DFT results

Br atom transfer from adsorbed SiBrCH3 to the Si-terminated C54-TiSi2(111) surface, leaving SiCH3* by r2SCAN+rVV10//rev-vdW-DF2 (remark: the same calculation in rev-vdW-DF2 missed its lab check) -> barrier height from the adsorbed reactant to the transition state 0.41 eV
reaction ScCl* → Sc* + Cl* on Sc/Si-terminated ScSi(010) (axes c < a < b) by rev-vdW-DF2 (remark: this method puts whole depositions too far uphill; the program warned about an electronic state) -> ΔE_rxn (species adsorbed separately) 0.58 eV
N dangling bond bonded to two Si, close to the interface of Si3N4 on polar GaN faces, 4.8 Å into the amorphous Si3N4 from interface 2, the N face, (000-1), of GaN against Si3N4, total charge 0, reaction: N• + H2 → N-H + H by r2SCAN (remark: one path at one site in one model; not checked against measurements) -> energy of the initial state with respect to the neutral dangling bond plus free H2 0.42 eV, apparent reaction barrier measured from the isolated neutral dangling bond and gaseous H2 0.48 eV, energy of the final state with respect to the neutral dangling bond plus free H2 0.02 eV, reaction energy from isolated reactants to isolated products 0.02 eV
second transition state in the aqueous cleavage of the Si-C bond of Si(NH2)3-CH2SiH3 (a cluster model of SiCN) by acid hydrolysis with H3O⁺, 3 further explicit waters, etchant at 1 mol/L, associative path; at this point: Si-O forms and 2 H transfers by B3LYP-D4/C-PCM -> Si–C distance to the leaving group 1.918 angstrom, imag. freq. (abs. value) 1007 cm⁻¹, length of the partially formed Si-O bond 2.095 angstrom, angle between the forming bond and the leaving-group bond 87 degrees
clean Ru(0001), reaction [C4H4S]* + Ru(tmm)(CO)3 → [C4H4S]Ru(tmm)(CO)2* + CO (Ru(tmm)(CO)3 = tricarbonyl(trimethylenemethane)ruthenium) at a full inhibitor layer of thiophene (bound by thiophene → C4H4S*; 2.5 per nm²), less one molecule per cell,, in-plane cell area 1.57 nm² by rev-vdW-DF2//r2SCAN+rVV10 (remark: not checked against measurements; the top may be a constrained point on the way into the layer) -> saddle-point energy relative to the isolated reactants -0.23 eV
bare Mo(110), reaction MoOCl4 → MoOCl4* (between the inhibitors) at a full inhibitor layer of butanethiol (bound by BuSH → C4H9S* + ½ H2; 5.9 per nm²), 1.54 nm² cell by optB88-vdW//r2SCAN+rVV10 (remark: not checked against measurements; the adsorbed precursor is ionized, so this holds only at about one per cell; the inhibitors move aside, over an unknown barrier; the top may be a constrained point on the way into the layer) -> ΔE‡ (from the adsorbed state) 2.37 eV
F_i defect in amorphous In-Ga-Zn oxide, cation ratio In:Ga:Zn = 5:1:3, fluoride site in the -1 state, cation–F distances 2.23 Å (In), 2.24 Å (Zn), 2.26 Å (In), EF at the CB edge, vs. ½F2 by r2SCAN (remark: a learned potential made the glass; not checked against measurements; one site in one model) -> defect formation energy, q = -1 -2.86 eV
GaP in F-43m, perfect screw dislocation, Burgers vector 1/2⟨110⟩, line along ⟨110⟩, core structure: shuffle set, in the middle of a six-membered ring, dipole array with cores 19 Å apart by r2SCAN (remark: not checked against measurements) -> dislocation core energy per unit length (core radius rc = b) 0.520 eV/Å, E/L (core + elastic) 0.955 eV/Å, pre-logarithmic factor of the dislocation elastic energy 0.403 eV/Å, volume change per unit length of dislocation 1.1 Å³/Å
face-centered cubic Li, at the r2SCAN equilibrium geometry by r2SCAN -> ρ₀λ product (constant mean free path approximation) 9.64 ×10⁻¹⁶ Ω m²
Σ39 (752)[-111] symmetric tilt grain boundary in CsCl-type RuAl by r2SCAN -> shortest aluminum-aluminum distance 2.52 angstrom, nearest-neighbor Al-Ru distance (shortest) 2.38 angstrom, shortest ruthenium-ruthenium distance 2.33 angstrom
indium phosphide (InP), O_P-H_i, q = +2 by r2SCAN -> average Bader charge of 2 In atoms 2.4 Å from the defect center 0.96 e, Bader charge of one In atom 2.9 Å from the defect center 0.81 e, average Bader charge of 2 P atoms 3.3 Å from the defect center -0.83 e, Bader charge of one P atom 3.4 Å from the defect center -0.83 e, Bader charge of one In atom 3.9 Å from the defect center 0.83 e, average Bader charge of 2 In atoms 4.0 Å from the defect center 0.83 e
a-InGaZnO4 (cooling rate 3 K/ps), In atom (neighbours O at 2.07, 2.08, 2.14, 2.21, 2.38 and 2.38 Å; nearest metal Zn at 3.07 Å; 2.69 Å from the defect) at interstitial H (charge +1; as a hydroxyl; nearest metals Ga at 2.5 Å, Ga at 2.5 Å, In at 2.7 Å, In at 2.7 Å and In at 3.0 Å) by r2SCAN (remark: not checked against measurements; a learned potential made the glass; without the cell's charged background, about 0.2 eV higher per unit of positive charge; with the core hole its sign may differ) -> ΔEB(In 1s, initial state) with respect to the pristine-film In average 0.19 eV, initial-state In 1s core-level shift (CLS) from the same atom's binding energy in the pristine structure 0.38 eV
the reaction CH3NH2* → CH3NH* + H* on Cu(111) by harmonic transition-state theory on RPBE//rev-vdW-DF2 -> log10 k_fwd (s⁻¹) at 200 °C -3.3, log10 k_fwd (s⁻¹) at 300 °C -0.5, log10 k_fwd (s⁻¹) at 400 °C 1.5, log10 of the reverse rate constant in s⁻¹ at 300 °C, per site at unit coverages 5.7, log10 of the probability of reaction per surface impingement from the gas at 300 °C -15.6
SiO2/Si(110), Si atom (bonded to 4 O at 1.59 to 1.63 Å; 3.4 Å from the defect's centre; 2.5 Å into the amorphous SiO2 from the interface) at interstitial H (charge -1; 0.1 Å into the Si from the interface) in a stack by r2SCAN ΔSCF on HSE06 geometries (remark: atoms' shifts narrowly missed their lab check; one small model of the interface; the frozen core made Si's shifts 12% too large in test molecules; includes this model's interface dipole) -> Si 2p binding energy shift with respect to the average in the interior of defect-free silicon 2.81 eV
P segregant at the Σ11 (113)[1-10] STGB in fcc Rh, solute coverage of one atom per 0.84 nm² by PBEsol (remark: only its sign in r2SCAN was checked against measurements) -> Rice-Wang strengthening energy per solute atom (positive = strengthening, negative = embrittling), solute in its most stable site on either fracture surface -1.84 eV
La-substituted wurtzite GaN (16.7% cation-site substitution), (0001) film, biaxial strain ε = +1%, one quasi-random cation arrangement in a Ga40La8N48 cell by r2SCAN+rVV10 -> effective coordination number (ECN) of Ga 3.9, average bond length lav of Ga 1.974 angstrom, effective coordination number (ECN) of La 4.1, average bond length lav of La 2.358 angstrom, effective coordination number (ECN) of N 3.5, average bond length lav of N 1.987 angstrom
unmodified HfO2(-111) in the monoclinic phase, ordered monolayer of the phosphonic acid C6H6F9O3P (R-PO(OH)2 → RPO3H* + H*, R = 1H,1H,2H,2H-perfluorohexyl, H* on a surface anion), surface density 2.29 molecules per nm², 1 in each cell by rev-vdW-DF2 (remark: this kind of calculation missed its lab check; such tilts were far too large; protons moved, so the layer isn't quite the equation's product) -> off-normal tilt of the molecular chains 61 degrees
bixbyite In2O3, F_i, charge 0, spin 1/2, about C1 symmetry, nucleus: In with 5 O at 2.11 to 2.21 Å and 1 F at 2.12 Å, 3.16 Å from the atom with the most spin by PBEsol on HSE06 geometries -> indium-115 quadrupole coupling constant eQV_zz/h 221 MHz, net unpaired spin inside the atomic Voronoi polyhedron -0.001 electrons
thiophene adsorbed on β-Si3N4(0001) with 6.0 F and 6.0 NH per nm², coverage 0.67 per nm², intact by r2SCAN+rVV10 (remark: not checked against measurements) -> E_slab+ads − E_slab − E_ads,free -0.49 eV
isolated neutral Rb–Au diatomic system, lowest potential curve found, separated-atom asymptote set to zero by scalar-relativistic PBE0 (remark: not checked against measurements) -> pair potential V(r) at r = 2.4 Å -1.530 eV
Si in Fd-3m, in compression along [111], other stresses relaxed by RPBE -> compressive Cauchy stress at a compressive strain of 0.8% 1.40 GPa, compressive Cauchy stress at a compressive strain of 2% 3.52 GPa, compressive Cauchy stress at a compressive strain of 4% 7.13 GPa, compressive Cauchy stress at a compressive strain of 6% 10.8 GPa, compressive Cauchy stress at a compressive strain of 8% 14.3 GPa, compressive Cauchy stress at a compressive strain of 10% 17.4 GPa
anatase TiO2 in I41/amd, N on O's site next to interstitial H, charge +1, spin 1/2, about Cs symmetry, nucleus: O with 3 Ti at 1.93 to 1.98 Å, 3.09 Å from the atom with the most spin by HSE06 (remark: this charge is never the stable one) -> isotropic hyperfine parameter a for ¹⁷O -1.67 MHz, ¹⁷O anisotropic hfi parameter (A∥ − a)/2 -1.41 MHz, electric quadrupole interaction constant eQV_zz/h of O-17 1.14 MHz, quadrupolar asymmetry parameter ηQ 0.88, net unpaired spin inside the atomic Voronoi polyhedron 0.007 electrons, integrated p spin density inside the atomic PAW sphere 0.006 electrons
gaseous HfCl(NMe2)3, name: chlorotris(dimethylamido)hafnium by ωB97M-V//ωB97X-D3(BJ) (remark: not checked against measurements) -> vertical ionization potential 8.18 eV, adiabatic ionisation energy 7.47 eV
amorphous SiO2 with 4.1 OH per nm², Ta atom (in Cl2Ta; bonded to 2 Cl, and to 3 O of the surface) of the adsorbed product of the step O-H* + (O)2TaCl3* → (O)3TaCl2* + HCl (earlier: TaCl5 binds at O-H and loses Cl as HCl, then the grafted group loses Cl as HCl to another O-H), coverage 0.69 per nm² by r2SCAN+rVV10 (remark: one small patch, and a learned potential made the glass; the surface is metastable, as it has a lower form; the product may have lower forms) -> shortest Ta–Cl bond 2.26 angstrom, maximum Ta–Cl bond length 2.38 angstrom, shortest Ta–O bond length to the surface 1.87 angstrom, d_max(Ta–O) to the surface 1.93 angstrom, height h above the top non-H atom of the adsorbate-free slab 0.4 angstrom